Simulation summary

Calculations on GeSiO4 (I41md, #109) (+0.5% axial strain in the [110] direction) with rigid-ion Morse (force field) yield an E_strain of 0.236 meV per atom and a uniaxial stress (+ tensile, − compressive) of 1.649 GPa.
Calculations on YInN2 (P4/nmm, #129) (-0.75% biaxial strain parallel to (001)) with PBEsol yield an E_strain of 1.536 meV per atom and an avg. in-plane stress (+ = tension) of -2.280 GPa.
With SevenNet-l3i5 (machine-learned potential), we obtain for LaPt5 (P6/mmm, #191) (-1.5% biaxial strain parallel to (0001)) an E_strain of 7.776 meV per atom and an avg. in-plane stress (+ = tension) of -4.498 GPa.
With MACE-MPA-0 (machine-learned potential), we obtain for Nb2AsP (Pc, #7) (+3% equibiaxial strain in (001), other strain components zero) an E_strain of 37.60 meV per atom and an avg. in-plane stress (+ = tension) of 10.91 GPa.
With PBE, we obtain for Ta2O5 (Pmm2, #25) (+3% biaxial strain parallel to (100)) an E_strain of 27.66 meV per atom and an avg. in-plane stress (+ = tension) of 9.688 GPa.
With MEAM (force field), we obtain for Fe3Ni5 (Pmm2, #25) (-0.5% biaxial strain parallel to (001)) an E_strain of 0.517 meV per atom and an avg. in-plane stress (+ = tension) of -1.460 GPa.
Calculations on SnSi4C (Cm, #8) (-0.75% biaxial strain parallel to (010)) with PBE yield an E_strain of 1.294 meV per atom and an avg. in-plane stress (+ = tension) of -1.427 GPa.
With MACE-MPA-0 (machine-learned potential), we obtain for PbSiGe2 (P3m1, #156) (+3.6% shear, axes [11-20] and [1-100]) an E_strain of 2.345 meV per atom and a τ_shear of 0.773 GPa.
With LDA, we obtain for Zr2HfTiO8 (P1) (+1% biaxial strain in the (100) plane) an E_strain of 2.462 meV per atom and an avg. in-plane stress (+ = tension) of 3.885 GPa.
With SevenNet-l3i5+D3(BJ) (machine-learned potential), we obtain for Pb3ZrTi2O9 (Pm, #6) (+0.8% biaxial strain parallel to (010)) an E_strain of 0.875 meV per atom and an avg. in-plane stress (+ = tension) of 1.266 GPa.
With PBEsol+D3(BJ), we obtain for rutile GeO2 (P42/mnm, #136) (+1% biaxial strain parallel to (001)) an E_strain of 2.064 meV per atom and an avg. in-plane stress (+ = tension) of 3.797 GPa.
Calculations on PdNi2Si3 (P4mm, #99) ([100] axis strained by +2%, remaining dimensions unchanged) with MACE-MPA-0 (machine-learned potential) yield an E_strain of 2.622 meV per atom and a uniaxial stress (+ tensile, − compressive) of 3.322 GPa.
Calculations on LiFeNbO4 (Imma, #74) (-2.4% axial strain in the [100] direction) with PET-OMat-S (machine-learned potential) yield an E_strain of 1.998 meV per atom and a uniaxial stress (+ tensile, − compressive) of -2.250 GPa.
With r2SCAN, we obtain for Au2ZnSnTe4 (I-42m, #121) (+3.38% shear, axes [110] and [001]) (remark: doubtful: it includes the strain energy of another functional's geometry) an E_strain of 2.692 meV per atom.
Calculations on In3GaTeSe3 (P3m1, #156) (-2.4% biaxial strain parallel to (0001)) with PBE+D3(BJ) yield an E_strain of 9.157 meV per atom and an avg. in-plane stress (+ = tension) of -2.031 GPa.
Calculations on In4PAs2Sb (Cm) (-0.75% biaxial strain in the (001) plane) with revPBE+D3(BJ) yield an E_strain of 0.755 meV per atom and an avg. in-plane stress (+ = tension) of -0.636 GPa.
With PET-OMat-S+D3(BJ) (machine-learned potential), we obtain for Zn5SeTe4 (Imm2) (+2.25% biaxial strain in the (001) plane, other dimensions held) an E_strain of 8.894 meV per atom and an avg. in-plane stress (+ = tension) of 2.216 GPa.
With PBE, we obtain for NbHf3O8 (P2/m, #10) (+3% axial strain in the [010] direction) an E_strain of 11.02 meV per atom and a uniaxial stress (+ tensile, − compressive) of 9.349 GPa.
With MACE-MPA-0+D3(BJ) (machine-learned potential), we obtain for Zn2NBr (Pnma, #62) (+2.4% equibiaxial strain in (100), other strain components zero) an E_strain of 7.461 meV per atom and an avg. in-plane stress (+ = tension) of 2.628 GPa.
With PET-OMAD-S (machine-learned potential), we obtain for β-tin Si (+2.4% axial strain in the [110] direction) an E_strain of 3.973 meV per atom and a uniaxial stress (+ tensile, − compressive) of 3.481 GPa.
Calculations on Hf2PtNiGe2 (P-4m2, #115) (+2% equibiaxial strain in (001), other strain components zero) with PET-MAD-S 1.6 (machine-learned potential) yield an E_strain of 13.65 meV per atom and an avg. in-plane stress (+ = tension) of 5.848 GPa.
With SevenNet-l3i5 (machine-learned potential), we obtain for CsP4F13 (I-4, #82) (-2.25% axial strain in the [001] direction) an E_strain of 0.360 meV per atom and a uniaxial stress (+ tensile, − compressive) of -0.270 GPa.
With optB88-vdW, we obtain for magnesite (MgCO3) (R-3c, #167) (+3% biaxial strain parallel to (0001)) an E_strain of 14.29 meV per atom and an avg. in-plane stress (+ = tension) of 7.684 GPa.
With PET-OMat-S (machine-learned potential), we obtain for Sc2InAl2N5 (C2/m, #12) (+1% biaxial strain parallel to (010)) an E_strain of 2.797 meV per atom and an avg. in-plane stress (+ = tension) of 4.174 GPa.